compound & symmetry & system & functional & remark & result \\
\hline
GdNb₁₅C₁₆ & Im3̄m & gadolinium dissolved at low concentration & r²SCAN & - & dopant solution energy -0.07 eV; dopant ΔH_sol at saturation 0.95 eV; volume change per dopant atom 7.9 Å3; dopant–vacancy binding energy 0.27 eV \\
Sc₁₆CdGe₁₁ & P4̄ & cadmium dissolved at low concentration & r²SCAN & with the Cd on Sc & dopant solution energy 1.26 eV; dopant ΔH_sol at saturation 1.26 eV; volume change per dopant atom 1.4 Å3 \\